Calculated properties

HSE06 on r2SCAN geometries run on low-density amorphous InGaZnO4 (5.24 g/cm³), O atom (bonded to 2 In and 2 Zn; 3.44 Å from the defect) at an O vacancy (charge +2; the missing O was bonded to 2 In and 1 Zn; nearest metals In at 2.0 Å, In at 2.1 Å, Zn at 2.3 Å, Ga at 3.1 Å and Zn at 3.2 Å) (remark: such values missed their lab check; a learned potential made the glass; includes a lasting rearrangement of the glass; the sign means little, as η is near 1) finished: C_Q(¹⁷O) = -4.24 MHz
HSE06 ΔSCF on r2SCAN+rVV10 geometries run on α-cristobalite SiO2(101) slab with single (Q3) silanols at a coverage of 4.9 nm⁻², Si atom (in C2H6NSi; bonded to H, N and C, and to O of the surface) of the adsorbed product of the step O-SiH(NMe2)2* → O-SiH(NMeCH2)* + HNMe2 (earlier: SiH(NMe2)3 binds at O-H and loses NMe2 as HNMe2), coverage 0.61 per nm² (remark: its lab check passed, but had no case like this; the product may have lower forms) finished: BE(Si 2p3/2) relative to E_vac of the surface prior to adsorption (single-line experimental calibration) = 107.60 eV, EB(Si 2p3/2) − EB(substrate Si 2p3/2) = -1.09 eV
HSE run on diamond cubic silicon, H–C defect pair (H_i–C_Si), net spin 1 μB at charge 0 and 0 μB at charge -1 (remark: such barriers missed their lab check, and real ones can be far lower) finished: classical activation energy for electron capture at charge 0, from the CC diagram = 0.01 eV, Marcus electron-capture barrier, q = 0 = 0.01 eV
harmonic transition-state theory on rev-vdW-DF2 run on reaction Ru(CH2CHCHCH2)(PhEt)* → Ru(cyclo[C(CH2CH2)CHCHCHCHCH])(CH2CHCHCH2)* + H* on Ru(10-15), PhEt: ethylbenzene (remark: this method missed its lab check on barriers; a bond is so stretched that an adsorbate may be little more than its pieces; DFT didn't follow the whole path; further bonds break past the saddle) finished: log10 kb (s⁻¹ per site, unit coverages) at 300 °C = -5.6